Calculated properties

Crystal  Space group  System  Method  Result
KNaTe  Pnma, No. 62  -  r²SCAN+rVV10  net spin moment 0.00 Bohr magnetons per atom
MnFe₆Co₅  Cmmm, No. 65  dilute Zr solute  r²SCAN  enthalpy of dissolution per Zr atom 0.66 eV; heat of solution of zirconium at its solubility limit 1.21 eV; misfit volume of Zr 9.3 Å3
Nb₄GaC₃  P6₃/mmc, No. 194  spin polarisation off  r²SCAN  enthalpy of formation -0.66 eV atom⁻¹
MgSbO₃  R3, No. 146  (0001) surface  r²SCAN  surface energy per unit area 0.22 J m-2